Simulation summary

1. GaSe-supported SnSSe layer (Se-Sn-S bottom to top) in AbbA BaC registry, atomic planes listed from the bottom, A/B/C for anions, layers strained to share one in-plane unit cell: rev-vdW-DF2 (remark: not checked against measurements) E_VBM − E_vac (top side) -6.304 eV, E_C − E_vac,top -5.708 eV
2. amorphous In-Ga-Zn oxide (In:Ga:Zn = 10:1:1), Zn atom (bonded to 4 O at 1.90 to 2.03 Å), defect-free, quenched sample 7: r²SCAN with semicore states (remark: such values missed their lab check; a learned potential made the glass) zinc-67 quadrupolar coupling C_Q 13.7 MHz